PaMn<sub>2</sub>Ga<sub>2</sub> (I4/mmm) was studied in DFT (r2SCAN), where its atomic volume equals 18.1 Å3/atom. AuCd (P2<sub>1</sub>3) was studied in DFT (r2SCAN), where its heat of formation equals -0.18 eV atom⁻¹. In experiments on AuCd (phase not stated), the formation enthalpy is -0.201 eV/atom (298.15 K). MnF<sub>6</sub> (P-1) was studied in r²SCAN+U+rVV10, where its heat of formation equals -1.60 eV atom⁻¹. Within r²SCAN+rVV10, CoFeC<sub>2</sub>N<sub>6</sub>H<sub>12</sub>S<sub>4</sub> (P1) is found to have a G of 7 GPa and a Young modulus of 19 GPa.